First-principles data

CdSnGeAsP in P1, 300 K by r2SCAN => a-axis lattice thermal conductivity 3.7 W/m·K, LTC along the b-axis 3.2 W/m·K, κ_lat (c axis) 2.4 W/m·K
SrBe₃O₄ in P6̄2c, 600 K by r2SCAN => κph 5.4 W/m·K, isotope-pure lattice thermal conductivity (LTC) 5.4 W/m·K, lattice thermal conductivity of a polycrystal with 100 nm grains 5.0 W/m·K, lattice component of thermal diffusivity 1.5 mm²/s, CV 3.49 MJ/(m³ K), heat-capacity-weighted anharmonic phonon linewidth as a percentage of frequency 3.7
Cs₂NaMnF₆ in C2/m, 300 K by r2SCAN+U => κph 1.0 W/m·K, isotope-pure lattice thermal conductivity (LTC) 1.0 W/m·K, lattice thermal conductivity of a polycrystal with 100 nm grains 0.88 W/m·K, lattice component of thermal diffusivity 0.47 mm²/s, CV 2.15 MJ/(m³ K), heat-capacity-weighted anharmonic phonon linewidth as a percentage of frequency 5.4
AgPdCrO4 in Imma, at 300 K by r2SCAN+U => a-axis lattice thermal conductivity 6.6 W/m·K, LTC along the b-axis 7.4 W/m·K, κ_lat (c axis) 5.8 W/m·K
AlSbSe₄ in C2/m, 600 K by r2SCAN+rVV10 (remark: metallic, and in good metals electrons carry most of the heat; the lattice part leaves out scattering by electrons, so may be too high) => a-axis lattice thermal conductivity 0.69 W/m·K, LTC along the b-axis 4.6 W/m·K, κ_lat (c axis) 4.1 W/m·K
Mg3MnO2(BO3)2 in C2/m, at 300 K by r2SCAN+U => κph 22 W/m·K, isotope-pure lattice thermal conductivity (LTC) 23 W/m·K, lattice thermal conductivity of a polycrystal with 100 nm grains 14 W/m·K, lattice component of thermal diffusivity 7.9 mm²/s, CV 2.84 MJ/(m³ K), heat-capacity-weighted anharmonic phonon linewidth as a percentage of frequency 0.86
TeO3 in C2/m, at 600 K by r2SCAN+rVV10 => κph 16 W/m·K, isotope-pure lattice thermal conductivity (LTC) 17 W/m·K, lattice thermal conductivity of a polycrystal with 100 nm grains 9.4 W/m·K, lattice component of thermal diffusivity 5.9 mm²/s, CV 2.76 MJ/(m³ K), heat-capacity-weighted anharmonic phonon linewidth as a percentage of frequency 1.6
Zn₂Al₃CrO₈ in R3̄m, 600 K by r2SCAN+U => κph 14 W/m·K, isotope-pure lattice thermal conductivity (LTC) 14 W/m·K, lattice thermal conductivity of a polycrystal with 100 nm grains 8.8 W/m·K, lattice component of thermal diffusivity 3.5 mm²/s, CV 3.87 MJ/(m³ K), heat-capacity-weighted anharmonic phonon linewidth as a percentage of frequency 1.8
Tl₆TeO₁₂ in R3̄, 600 K by r2SCAN => a-axis lattice thermal conductivity 1.7 W/m·K, LTC along the b-axis 1.7 W/m·K, κ_lat (c axis) 1.6 W/m·K
LiMnVF₆ in P321, 300 K by r2SCAN+U => a-axis lattice thermal conductivity 3.0 W/m·K, LTC along the b-axis 3.0 W/m·K, κ_lat (c axis) 3.8 W/m·K
ilmenite-type NaMgCl₃, 300 K by r2SCAN => κph 1.7 W/m·K, isotope-pure lattice thermal conductivity (LTC) 1.7 W/m·K, lattice thermal conductivity of a polycrystal with 100 nm grains 1.4 W/m·K, lattice component of thermal diffusivity 0.98 mm²/s, CV 1.70 MJ/(m³ K), heat-capacity-weighted anharmonic phonon linewidth as a percentage of frequency 4.2
AlSiS in R3̄m, 600 K by r2SCAN+rVV10 => a-axis lattice thermal conductivity 18 W/m·K, LTC along the b-axis 18 W/m·K, κ_lat (c axis) 1.6 W/m·K
Be2SnGeP4 in I-4, at 300 K by r2SCAN => κph 40 W/m·K, isotope-pure lattice thermal conductivity (LTC) 47 W/m·K, lattice thermal conductivity of a polycrystal with 100 nm grains 11 W/m·K, lattice component of thermal diffusivity 22 mm²/s, CV 1.78 MJ/(m³ K), heat-capacity-weighted anharmonic phonon linewidth as a percentage of frequency 0.26
In₆Se₇ in P2₁/m, 300 K by r2SCAN+rVV10 => κph 0.57 W/m·K, isotope-pure lattice thermal conductivity (LTC) 0.57 W/m·K, lattice thermal conductivity of a polycrystal with 100 nm grains 0.53 W/m·K, lattice component of thermal diffusivity 0.36 mm²/s, CV 1.56 MJ/(m³ K), heat-capacity-weighted anharmonic phonon linewidth as a percentage of frequency 5.6
tin monoselenide in I4/m, 300 K by r2SCAN+rVV10 => a-axis lattice thermal conductivity 0.60 W/m·K, LTC along the b-axis 0.60 W/m·K, κ_lat (c axis) 2.5 W/m·K; vs measured: SnSe (Pnma): thermal conductivity 1.8 W/(m K) (single crystal, 298 K, lattice part, near-stoichiometric crystal), thermal conductivity 1.9 W/(m K) (single crystal, along c, 300 K, total)
MgV₂O₄ in I4₁/a, 300 K by r2SCAN+U => a-axis lattice thermal conductivity 35 W/m·K, LTC along the b-axis 35 W/m·K, κ_lat (c axis) 36 W/m·K
Sr₂SiO₃Cl₂ in I4/m, 300 K by r2SCAN => a-axis lattice thermal conductivity 0.94 W/m·K, LTC along the b-axis 0.94 W/m·K, κ_lat (c axis) 1.1 W/m·K
La₃SiN₄F in Pnma, 600 K by r2SCAN => a-axis lattice thermal conductivity 1.7 W/m·K, LTC along the b-axis 1.5 W/m·K, κ_lat (c axis) 1.3 W/m·K
ordered W₀.₅Mo₀.₅Te₁.₅Se₀.₅ in P3m1, 300 K by r2SCAN+rVV10 => κph 21 W/m·K, isotope-pure lattice thermal conductivity (LTC) 22 W/m·K, lattice thermal conductivity of a polycrystal with 100 nm grains 9.6 W/m·K, lattice component of thermal diffusivity 13 mm²/s, CV 1.61 MJ/(m³ K), heat-capacity-weighted anharmonic phonon linewidth as a percentage of frequency 0.34
BaGe₂P₂ in P4₂mc, 300 K by r2SCAN => a-axis lattice thermal conductivity 2.2 W/m·K, LTC along the b-axis 2.2 W/m·K, κ_lat (c axis) 2.3 W/m·K
Ni₂Mn₃O₈ in C2/m, 300 K by r2SCAN+U => a-axis lattice thermal conductivity 17 W/m·K, LTC along the b-axis 32 W/m·K, κ_lat (c axis) 33 W/m·K
MnSnGeO6 in P42nm, at 300 K by r2SCAN+U => κph 23 W/m·K, isotope-pure lattice thermal conductivity (LTC) 24 W/m·K, lattice thermal conductivity of a polycrystal with 100 nm grains 12 W/m·K, lattice component of thermal diffusivity 8.0 mm²/s, CV 2.88 MJ/(m³ K), heat-capacity-weighted anharmonic phonon linewidth as a percentage of frequency 0.88
In2GeS in I-42d, at 300 K by r2SCAN+rVV10 => a-axis lattice thermal conductivity 8.6 W/m·K, LTC along the b-axis 8.6 W/m·K, κ_lat (c axis) 8.0 W/m·K
CaMgGe₂O₆ in C2/c, 600 K by r2SCAN => κph 2.3 W/m·K, isotope-pure lattice thermal conductivity (LTC) 2.3 W/m·K, lattice thermal conductivity of a polycrystal with 100 nm grains 2.1 W/m·K, lattice component of thermal diffusivity 0.75 mm²/s, CV 3.09 MJ/(m³ K), heat-capacity-weighted anharmonic phonon linewidth as a percentage of frequency 4.9